Calculated properties

ZrGe2F8 (space group C2/m, monoclinic), p-type carriers
functional: r2SCAN + spin-orbit coupling
300 K Seebeck coefficient when doped to 1e+18 carriers per cubic centimeter: 706 μV/K
300 K Seebeck coefficient when doped to 1e+19 carriers per cubic centimeter: 508 μV/K
300 K Seebeck coefficient when doped to 1e+20 carriers per cubic centimeter: 312 μV/K
300 K Seebeck coefficient when doped to 1e+21 carriers per cubic centimeter: 136 μV/K